| Formula | Symmetry | Case | Functional | Remark | Result | experiment |
|---|---|---|---|---|---|---|
| H-covered Ge(110) | - | reaction CH3(g) + H* → CH4(g) (abstraction by a radical) at a surface Ge atom, 1.36 nm² surface cell | HSE06-D3(BJ)//r2SCAN+rVV10 with a CCSD(T) cluster correction | r2SCAN+rVV10 missed its lab check on barriers; no saddle was found | overall kinetic barrier for reaction and desorption (largest cumulative climb between any state and a later one) 0.11 eV | - |
| aluminum arsenide | F-43m, cubic | at a constant hydrostatic pressure of 4 GPa | RPBE | - | a 5.662 angstrom | AlAs (sphalerite, F-43m) at ambient pressure: a = 5.662 Å (298 K) |
| rutile tin dioxide | - | In(Sn)–In(Sn), charge 0, spin 1, about Cs symmetry, nucleus: Sn with 6 O at 2.01 to 2.13 Å, 2.13 Å from the atom with the most spin | DD-PBE0 on HSE06 geometries | the isotropic part lacks core polarization | isotropic component of the tin-119 hyperfine tensor 74.6 MHz; axial component b of the tin-119 hyperfine tensor (A∥ = A_iso + 2b) 3.18 MHz | - |
| α-cristobalite SiO2(101) with a single-silanol density of 4.9 nm⁻² | - | gain peak (mostly the symmetric O-C stretch of CH bonded to two O) in the infrared difference spectrum (after less before, reacting groups only, field normal to the surface, 20 cm-1 line width) of the step O-HfCl3* + HCOOH → O-HfCl2(O2CH)* + HCl (earlier: HfCl4 binds at O-H and loses Cl as HCl), cell area 1.6 nm² | r2SCAN+rVV10 | such values missed their lab check in r2SCAN+rVV10; the product may have lower forms | harmonic vibrational frequency 1383 1/cm | - |
| shorted FeCAP made of (001)-oriented Pca21 HfO2 and Mo(110) electrodes | - | 8 cation planes thick, bcc Mo strained to fit the film, abrupt single-domain model, polarization counted from cubic fluorite, with 1/2 N added for each outermost cation at its top interface, polarized toward the top interface, planes counted from the interface that the polarization points away from | r2SCAN+rVV10 | not checked against measurements | out-of-plane polar cation–anion displacement δz in cation plane 2 0.27 angstrom; out-of-plane polar cation–anion displacement δz in cation plane 3 0.28 angstrom; out-of-plane polar cation–anion displacement δz in cation plane 4 0.29 angstrom; out-of-plane polar cation–anion displacement δz in cation plane 5 0.29 angstrom; out-of-plane polar cation–anion displacement δz in cation plane 6 0.29 angstrom; out-of-plane polar cation–anion displacement δz in cation plane 7 0.29 angstrom | - |
| an extra Ga atom in amorphous Zn2SiO4 | - | Fermi level at mid-gap | DD-PBE0 on r2SCAN geometries | not checked against measurements; a learned potential made the glass | energetically favoured charge state 3 e | - |
| MoSe2 (4 layers, stacking order AbA CaC BcB CbC) | - | atomic planes listed from the bottom, A/B/C for anions and a/b/c for cations | optB86b-vdW | not checked against measurements; sensitive to the choice of valence shells | binding energy per interface between layers 25.10 meV/Å^2 | - |
| a Si dangling bond (backed by three Si) with added O near the interface of nitrided SiO2 on Si(001) | - | 1.4 Å into the Si from interface 1 | HSE06 | one site in one model; the site was built around H, so may be tight; a lower structure may be missing; the passivant also bonds to other atoms; the defect moves or rebonds away from this site; not checked against measurements | E_bind of O (isolated-atom reference, positive = stable against loss of the atom), same charge +1 with and without the atom 6.11 eV; E_bind of O (isolated-atom reference, positive = stable against loss of the atom), same charge 0 with and without the atom 5.71 eV; energy required to remove O as a free atom with EF at the top of the Si valence band 6.04 eV; binding energy Eb with respect to a free O atom (EF at Si mid-gap, Eb > 0 if bound) 5.71 eV | - |
| net deposition reaction Mo(CO)6 (g) + 4 Si2Cl6 (g) -> MoSi2 (s) + 6 SiCl4 (g) + 6 CO (g) | - | - | optB88-vdW//rev-vdW-DF2 | this method missed its lab check, putting depositions too far uphill | reaction energy (electronic) 3.79 eV; reaction Gibbs energy at 200 °C with all gaseous species at partial pressures of 1 bar -0.98 eV; reaction Gibbs energy at 300 °C with all gaseous species at partial pressures of 1 bar -1.88 eV; reaction Gibbs energy at 400 °C with all gaseous species at partial pressures of 1 bar -2.75 eV | - |
| adsorbed H2O on Si/Ti-terminated Ti5Si3(0001) | - | - | detailed balance with unit sticking on r2SCAN+rVV10//rev-vdW-DF2 | the same calculation in rev-vdW-DF2 missed its lab check on binding energies; run without spin, with rev-vdW-DF2's change with spin added; the program warned about an electronic state | desorption rate constant at 200 °C, log10(k/s⁻¹) 5.0; desorption rate constant at 300 °C, log10(k/s⁻¹) 6.7; desorption rate constant at 400 °C, log10(k/s⁻¹) 7.8 | - |
| reaction of H2O2 with Si(OH)3(SiH2F) in water to give H2O and Si(OH)3(OSiH2F) | - | un-ionized molecules at 1 M in pure water, without explicit solvation | LC-ωPBE-D3(BJ)/SMD//B3LYP-D4 | checked against only a few measurements | ΔG of reaction (25 °C) -569.8 kJ/mol | - |
| SiGeSeTe monolayer of the SnS structure type whose top side carries Si and Te and whose bottom side carries Ge and Se | - | geometry optimization started from a polar phase | PBEsol with spin-orbit coupling | not checked against measurements; another form is lower than the polar one | VBM relative to the vacuum level above, at 0.75 of the Γ–X line measured from Γ -3.832 eV; conduction band minimum relative to the vacuum above (at 0.15 of the way from X to S) -3.621 eV | - |